Computed values

r2SCAN predicts that sulfur replacing phosphorus (4-fold site) in GaPt7Ca2P3 (F222) (1 in every 12 substituted) has a lattice constant a of 5.661 Å, a lattice constant b of 5.664 Å, a lattice constant c of 27.22 Å, an avg. dopant–NN distance (4 neighbors) of 2.383 Å and a volume change per atom of 0.192 %.

r2SCAN predicts that Ni3O8 (R-3) (remark: not the ground state) has a lattice constant a of 6.612 Å and a lattice constant c of 7.949 Å.

r²SCAN+rVV10 gives sodium replacing hafnium in hafnium trisulfide (HfS3) (P2_1/m) (1 in every 8 substituted) a lattice constant a of 5.143 Å, a lattice constant b of 3.606 Å, a lattice constant c of 9.237 Å, an avg. dopant–NN distance (8 neighbors) of 2.920 Å and a volume change per atom of 3.830 %.

r2SCAN gives SnAu2Sb2 (R-3m) a lattice constant a of 4.150 Å and a lattice constant c of 24.23 Å.

r2SCAN predicts that Ba substituting for Sr (site 1 of 2) in SrAuP (P-6m2) (1 in 12) has a lattice constant a of 4.343 Å, a lattice constant c of 12.88 Å, an avg. dopant–NN distance (12 neighbors) of 3.350 Å and a volume change per atom of 1.027 %.

HSE06 gives Fe substituting for Zn in Cu2ZnSnS4 (I-42m) (1 in 4) a lattice constant a of 5.447 Å, a lattice constant c of 10.90 Å, an avg. dopant–NN distance (4 neighbors) of 2.360 Å and a volume change per atom of 0.111 %.

r2SCAN gives Ba10Sr5O14Br (C2) a lattice constant a of 12.79 Å, a lattice constant b of 11.69 Å and a lattice constant c of 9.492 Å.

r2SCAN gives silver replacing copper in Cu2K3RbAs2 (Pm) (1 in every 8 substituted) a lattice constant a of 6.202 Å, a lattice constant b of 5.923 Å, a lattice constant c of 6.539 Å, an avg. dopant–NN distance (2 neighbors) of 2.507 Å and a volume change per atom of 0.911 %.